Simulation summary

r²SCAN+rVV10 predicts that one Au atom on free-standing single-layer h-BN with a tetravacancy (one N and its three neighbours) where O replaces each of the 6 rim atoms (remark: this method missed its lab check; a site away from the opening is lower) has an E_sheet + E_free atom − E_sheet+atom at the most stable site of 0.46 eV, a ΔE at the most stable site vs. bulk Au of 3.35 eV and an energy at the most stable site relative to an adatom on the pristine sheet of 0.08 eV.

HSE06 gives Li on Zn's site next to N on O's site in InGaZnO4 (space group P2/m) (with its cations ordered, in its lowest form at each charge) (remark: the pair may not be bound; not checked against measurements) a (2-/-) double acceptor level above the valence band of 2.90 eV, a linear pressure coefficient of ε(-1/-2) − E_VBM of -7 meV/GPa and a pressure derivative of the (-1/-2) level depth below the conduction-band minimum of 30 meV/GPa.

ωB97M-V//ωB97X-D3(BJ) predicts that the reactant-side complex (gas-phase oxidative addition, Mo(CO)5 + SiH2Cl2 → MoH(SiHCl2)(CO)5) (singlet) (remark: not checked against measurements) has a ΔH_298 with respect to the isolated reactants of -60.3 kJ mol⁻¹.

HSE06 on r²SCAN+rVV10 geometries gives a free-standing (010) film of 6 cation layers cut from monoclinic (P21/c) HfO2 (in-plane lattice relaxed, with areas as cut, bare) (remark: this method missed its lab check; the k-mesh can miss a band edge) an ionization energy from the bulk VBM averaged over both surfaces of 9.00 eV.